DFT results

Br4O2OsRu (C2/m) by optB86b-vdW → density 6.42 g/cm³, states at Fermi level 0.253 per eV per atom
GeTe4Th (P4mm) by r²SCAN+D4 → net magnetic moment 0.0 μB/atom
In3NbS2 (P-6m2) by rev-vdW-DF2 → volume 23 Å³/atom
Ba7In2N2Sb (Cmmm) by r²SCAN+rVV10, from the optical spectrum → plasma energy of the free electrons 1.25 eV
Ag3AuSe2 (I4132) by r²SCAN, of the electrons alone, at long wavelengths → birefringence 0.000, refractive index 3.653
BaCs3F5 (P-6m2) by r²SCAN → static dielectric constant 11
B2O2ScTi2 (R-3m) by r²SCAN+rVV10 → volume 10 Å³/atom
O6ReV (I4) by r²SCAN (remark: without LO-TO splitting) → highest zone-center phonon frequency 1045 cm-1
Cl4O2WZn (I-4m2) by optB86b-vdW → volume 22 Å³/atom
NaBeN (P63/mmc) by r²SCAN → formation energy -0.7 eV/atom
ordered Mg0.5Zn0.5SiO3 (R-3) by r²SCAN → electronic permittivity 2.38
NaO2Y (P6_3/mmc) by HSE06 → calculated least direct gap 5.66 eV, density 4.26 g/cm³, energy above competing phases 33 meV/atom
Na3AcI6 (C2) by r²SCAN+rVV10 → formation energy -1.6 eV/atom
Li2MoO6Te (P-3) by HSE06 → calculated least direct gap 4.69 eV
CdClCs2I4Rb (I4/mcm) by r²SCAN+rVV10 → volume 43 Å³/atom
B6Th (Pm-3m) by r²SCAN → phonon-limited resistivity at 300 K along the best direction in r2SCAN 6.66 μΩ cm, ratio of the highest to the lowest resistivity by direction in r2SCAN 1, phonon-limited resistivity at 77 K by Ziman's formula in r2SCAN 0.91 μΩ cm, rise of the phonon-limited resistivity with temperature at 300 K in r2SCAN 0.48 % per K, Drude lifetime of the electrons at 300 K 16.9 fs, plasma energy in r2SCAN 6.59 eV
ordered Rb0.5K0.5Se (P-62m) by an independent-particle absorption spectrum (r²SCAN+rVV10, shifted to HSE06's gap) → electronic permittivity by independent particles 3.55, long-wave birefringence by independent particles 0.344, long-wave refractive index by independent particles 1.89, calculated height of the onset of absorption above the band gap 2.15 eV
La2O6W (I-42m) by HSE06 → calculated least direct gap 5.76 eV
CuLuO2 (R-3m), temperature: 300 by r²SCAN → lattice thermal conductivity in its best direction at 300 K by the Boltzmann equation in r2SCAN 22.54 W/(m K), lattice thermal conductivity in its worst direction at 300 K by the Boltzmann equation in r2SCAN 19.74 W/(m K), ratio of the best direction's lattice thermal conductivity to the worst's at 300 K by the Boltzmann equation in r2SCAN 1.14, mean lattice thermal conductivity with one isotope of each element at 300 K by the Boltzmann equation in r2SCAN 20.87 W/(m K), mean width of the phonons, as a share of their frequency, at 300 K by the Boltzmann equation in r2SCAN 1.5 %, share of the lattice thermal conductivity that is tunnelling between modes at 300 K by the Boltzmann equation in r2SCAN 0.0 %
AgBiBr6Hg (R3) by r²SCAN+rVV10 → net magnetic moment 0.0 μB/atom
SrAu2 (P6/mmm) by PBEsol → density 10.85 g/cm³, states at Fermi level 0.30 per eV per atom
CsF6LuRb2 (Pc) by r²SCAN → net magnetic moment 0.0 μB/atom
Au7CoCu2O2Pt (P3m1) by r²SCAN+rVV10 → formation energy -0.3 eV/atom
HNbP2 (P6_3/mmc) by r²SCAN+rVV10 → volume 14 Å³/atom